Calculated properties

Crystal, Case, Functional, Remark, Segregation energy from the film's middle (negative if favorable) [eV per Y]
M-phase (P21/c) Hf₀.₅Zr₀.₅O₂ (001) film with 6 layers of metal ions and vacuum on both sides, "Hf/Zr alternating planes, 2×1 cell, bare surfaces, 2 Y_Hf and 1 V_O per 53 Å² cell, dopants in the surface cation layer of the face whose vacuum level was lower before doping", PBEsol on r2SCAN+rVV10 geometries, the same calculation in r2SCAN+rVV10 missed its lab check, -0.769
freestanding GaN thin film with (0001) orientation and 7 cation layers derived from the wurtzite structure (P63mc), "2×2 supercell, 3 OH⁻ added on the face P points toward and 3 H⁺ on the opposite face, 1 substitutional Y_Ga per 35 Å² in the outermost cation layer of that opposite face", LDA on r2SCAN+rVV10 geometries, the same calculation in r2SCAN+rVV10 missed its lab check, -0.046